DFT results

amorphous multicomponent oxide with In, Ga and Zn cations in a mole ratio of 2:1:2, Zn atom (bonded to 4 O; 3.21 Å from the defect) at interstitial H (charge -1; as H on metal; nearest metals In at 1.9 Å, In at 2.0 Å, Zn at 3.1 Å, Zn at 3.2 Å and In at 3.3 Å)
functional: HSE06 on r²SCAN geometries
remark: such values missed their lab check; a learned potential made the glass; the structure isn't a minimum in HSE06; usually not the lowest form at this charge
C_Q(⁶⁷Zn): 27.1 MHz